Calculated properties

When hexagonal Zr6FeAg2 (space group P-62m, hexagonal) is calculated with DFT-r2SCAN, the ΔEf is 0.00 eV per atom. We ran DFT-r2SCAN on rhombohedral Fe4GaGe3 (space group R3, rhombohedral) and found that its ΔEf is 0.07 eV per atom.